Calculated properties

Q: What does r2SCAN on HSE06 geometries give for W on Hf's site next to Y on Hf's site in monoclinic HfO2 (space group P21/c) (charge -1, spin 1, about C1 symmetry, nucleus: Hf with 7 O at 2.04 to 2.23 Å, 3.4 Å from the atom with the most spin) (remark: hardly checked against measurements for such a metal; the isotropic part lacks core polarization)?
A: The isotropic hyperfine coupling constant of ¹⁷⁷Hf is 5.10 MHz and the ¹⁷⁷Hf dipolar HFC A_dip (A∥ = A_iso + 2A_dip) is 0.16 MHz.

Task: estimate the r2SCAN on HSE06 geometries result for Li on Mg's site next to a vacancy of Mg in MgO (space group Fm-3m) (charge -1, spin 1, about C2v symmetry).
Answer: total spin-up minus spin-down population of the Li atoms -0.01 electrons, total spin-up minus spin-down population of the Mg atoms -0.02 electrons and total spin-up minus spin-down population of the O atoms 2.03 electrons